DFT results

With r2SCAN, we obtain for CsCaBr$_3$ (10$\bar{1}$0) (P6$_3$/mmc) (20.0 Å slab) a γ$_{surf}$ of 0.08 J/m².
Calculations on the (001) surface of B20 PtAl (P213) (7.4 Å film) with LDA (remark: doubtful: it includes the strain energy of another functional's geometry) yield a γ$_{surf}$ of 1.71 J/m².
With PBEsol, we obtain for CoCuGeSi (010) (Pmc2$_1$) (5.7 Å slab) a γ$_{surf}$ of 1.69 J/m².
Calculations on AlB$_2$N$_2$P (100) (Imm2) (5.3 Å slab) with PBEsol yield a γ$_{surf}$ of 0.83 J/m².
Calculations on CsCl-type RuAl (110) (6.3 Å slab) with AM05 yield a γ$_{surf}$ of 2.62 J/m².
With LDA, we obtain for the (110) surface of Li2ZnGe (F-43m) (8.6 Å film) (remark: doubtful: it includes the strain energy of another functional's geometry) a γ$_{surf}$ of 0.96 J/m².
Calculations on CsCl-type HfOs (110) (6.8 Å slab) with PBEsol yield a γ$_{surf}$ of 2.90 J/m².
Calculations on ordered W$_{0.5}$Mo$_{0.5}$ (110) (P4/mmm) (9.0 Å slab) with EAM (force field) yield a γ$_{surf}$ of 2.36 J/m².
Calculations on C40 TaGe$_2$ (0001) (11.3 Å slab) with optB88-vdW (remark: doubtful: it includes the strain energy of another functional's geometry) yield a γ$_{surf}$ of 1.73 J/m².
Calculations on Fe$_2$CoNi (110) (P4/mmm) (8.2 Å slab) with PBE yield a γ$_{surf}$ of 1.91 J/m².
Calculations on the (11-20) surface of ThPb (R-3m) (5.2 Å film) with PBEsol yield a γ$_{surf}$ of 1.08 J/m².
Calculations on gamma-P$_3$N$_5$ (100) (Imm2) (6.5 Å slab) with LAK (remark: doubtful: it includes the strain energy of another functional's geometry) yield a γ$_{surf}$ of 3.80 J/m².
Calculations on IrPtGe$_2$ (010) (Pmn2$_1$) (11.0 Å slab) with r2SCAN (remark: doubtful: it includes the strain energy of another functional's geometry) yield a γ$_{surf}$ of 2.08 J/m².
With PBEsol, we obtain for ordered Ge$_{0.5}$Si$_{0.5}$O$_2$ (100) (P$\bar{4}$2$_1$m) (8.6 Å slab) a γ$_{surf}$ of 1.13 J/m².
Calculations on MgZn2-type YRe$_2$ (10$\bar{1}$0) (4.7 Å slab) with AM05 (remark: doubtful: it includes the strain energy of another functional's geometry) yield a γ$_{surf}$ of 2.53 J/m².
Calculations on the (100) surface of Ti2BC (P21/m) (8.7 Å film) with r²SCAN+rVV10 yield a γ$_{surf}$ of 2.00 J/m².
Calculations on the (11-20) surface of MoN (P63/mmc) (7.2 Å film) with PBE yield a γ$_{surf}$ of 2.29 J/m².
Calculations on the (11-20) surface of AlGaMgO4 (R3m) (6.3 Å film) with PET-MAD-S 1.6 (machine-learned potential) yield a γ$_{surf}$ of 0.98 J/m².
Calculations on the (110) surface of TaNbC2 (P4/mmm) (4.5 Å film) with PBEsol yield a γ$_{surf}$ of 1.95 J/m².
Calculations on W$_2$CSi (11$\bar{2}$0) (P$\bar{6}$m2) (5.9 Å slab) with PBEsol yield a γ$_{surf}$ of 2.85 J/m².
With PBEsol, we obtain for W$_2$MoSi$_6$ (110) (Fmmm) (7.8 Å slab) a γ$_{surf}$ of 2.80 J/m².
With revTPSS, we obtain for the (100) surface of AlTaO4 (C2/m) (11.6 Å film) (remark: doubtful: it includes the strain energy of another functional's geometry) a γ$_{surf}$ of 1.52 J/m².
With PBE, we obtain for MoPAs (010) (Cmc2$_1$) (17.3 Å slab) a γ$_{surf}$ of 0.95 J/m².
With PET-MAD-S 1.6 (machine-learned potential), we obtain for the (100) surface of Sn2SSe (Pmn21) (8.2 Å film) a γ$_{surf}$ of 0.41 J/m².